We ran GGA-PBE on neutral interstitial H in TaSiC2 (P3m1, No. 156) (periodic cell with 32 atoms) and found that its displacement d_max of the most displaced host atom is 0.045 angstrom.

When Zr3GeO8 (I-42m, No. 121) is calculated with GGA-PBE (remark: doubtful: it includes the strain energy of another functional's geometry), the formation energy from the elements is -2.98 eV atom⁻¹.

When an isolated sheet of PtS2 (P-3m1, No. 164) (2-layer) is calculated with LDA, the CBM effective mass is 0.36 m₀.

When a C-for-N substitution (site 2 of 4) in alpha-Si3N4 (sublattice concentration 1/16) is calculated with revPBE (remark: doubtful), the total spin moment ms of the cell is 0.500 μ_B and the max. atomic spin moment ms is 0.274 μ_B.

When the PbPd2As2(100) surface (P4/nmm, No. 129) (8.8-Å-thick slab) is calculated with GGA-PBEsol (remark: doubtful: it includes the strain energy of another functional's geometry), the surface energy γ is 0.69 J m-2.

When a sheet of Al2TeSe (R3m) (4 layers) is calculated with r2SCAN+D3(BJ) (remark: doubtful), the ionisation energy is 5.49 eV.

When ZrO2 (P42/nmc) is calculated with HSE, the calculated band-gap energy is 5.72 eV. In the lab, it shows a band gap of 5.8 eV (tetragonal).

When a neutral missing Se atom in SnGe2SeTe2 (P3m1, No. 156) (24-site supercell, all Δμ = 0 relative to the elemental phases) is calculated with PET-MAD-S 1.6 (machine-learned potential) (remark: doubtful: it includes the strain energy of another functional's geometry), the ΔEf is 2.19 eV.